Computed values

Compound  Symmetry  Functional  Remark  Energy of formation [eV/atom]
Ni2TiHf  R-3m, rhombohedral  r²SCAN  -  -0.4
HfAuAg  P4/nmm  HSE  doubtful: it includes the strain energy of another functional's geometry  -0.3
SnIn2PdCu5Sb  Pm, monoclinic  GGA-PBEsol  -  0.0
PtLa4SeS2  Imma, orthorhombic  PET-MAD-S 1.6 (machine-learned potential)  -  -2.1
ZrScGe  P4/nmm, tetragonal  GGA-PBEsol  -  -0.7
Rh5RuY6  Cmmm, orthorhombic  r²SCAN+SOC  doubtful: it includes the strain energy of another functional's geometry  -0.8
TaNiO4  I4_1md, tetragonal  r²SCAN+rVV10  -  -2.2
SnGeTe3  Ima2  MS-PBEl  doubtful: it includes the strain energy of another functional's geometry  -0.1
CuBe3S4  P-43m, cubic  GGA-PBEsol  -  -0.8
AlPt2CaGe  P4/nmm, tetragonal  rev-vdW-DF2  doubtful: it includes the strain energy of another functional's geometry  -0.9
HgZnPd12Fe2  I4/mmm, tetragonal  GGA-PBEsol  -  -0.2
Zr3Cu4Al2  C2/m  HSE  doubtful: it includes the strain energy of another functional's geometry  -0.3
Zn5MgSSe5  Pm, monoclinic  GGA-PBEsol  -  -0.8
BaSrSn2Zn2Sb4  Cm  TM  doubtful: it includes the strain energy of another functional's geometry  -0.4
Al2AgCo  P-3m1, trigonal  GAM  doubtful: it includes the strain energy of another functional's geometry  -0.1
PtSnHfSe6  R3, rhombohedral  r²SCAN+rVV10  doubtful: it includes the strain energy of another functional's geometry  -0.8
NbW4Mo  Amm2  HSE  doubtful: it includes the strain energy of another functional's geometry  -0.1
Pt2HfS6  R-3, rhombohedral  r²SCAN+D3(BJ)  -  -0.9
PbLi2GeSe4  I-42m, tetragonal  HSE  -  -0.8
Si4SeS  P-1  rev-vdW-DF2  doubtful: it relaxed to a cell whose proportions differ from the given one's by over 8%  -0.2
AlAgCu2Ni  Pm, monoclinic  WC  -  0.1
Sn2Ge3Te5  R3m, rhombohedral  HSE  doubtful: it includes the strain energy of another functional's geometry  -0.1
Ni2PtFe2  P4mm, tetragonal  GGA-PBEsol  doubtful  0.0
Al4Ni3Ru2Ti  P4mm, tetragonal  BLYP  doubtful: it includes the strain energy of another functional's geometry  -0.6